Calculated properties

[rev-vdW-DF2] 1,3-cyclohexadiene on Ru(10-11), 1.59 nm² cell, chd: 1,3-cyclohexadiene (remark: not checked against measurements; at best metastable in rev-vdW-DF2): mean adsorption energy per adsorbate (negative if bound) (0.6 per nm²) = -2.77 eV, mean adsorption energy per adsorbate (negative if bound) (2.5 per nm²) = -2.68 eV